DFT results

formula  symmetry  case  functional  remark  energy of formation [eV]
tetragonal Sr2MgZn4Si3  P-4m2, tetragonal  neutral nitrogen in an interstitial position (N_i), 30-atom supercell, elemental reference states  HSE  doubtful: it includes the strain energy of another functional's geometry  0.32
monoclinic MgInAlO4  Cm, monoclinic  neutral aluminum vacancy (V_Al) (4-fold site), 28-atom supercell, elemental reference states  MS0  doubtful: it includes the strain energy of another functional's geometry  10.63
tetragonal Ti2VCN2  I4mm, tetragonal  neutral carbon vacancy (Vac_C), 30-atom supercell, elemental reference states  PET-OMAD-S (machine-learned potential)  -  0.75
orthorhombic NbMo2ReS8  Imm2, orthorhombic  neutral niobium self-interstitial (Nb_i), 24-atom supercell, elemental reference states  rVV10  doubtful: the cells may differ in a second way, such as a distortion that only some of them made, so their differences needn't come from the stated change  0.61